Computed values

Crystal & Symmetry & Functional & Compression modulus [GPa] \\
\hline
RbFeF4 & P4/mmm & DFT (r2SCAN) & 55 \\
Li$_{2}$B$_{2}$S$_{5}$ & Cmcm, orthorhombic & DFT (r2SCAN) & 21 \\